* Y11CuW12O48 (C2/m): r2SCAN+U volume 13.0 Å³ per atom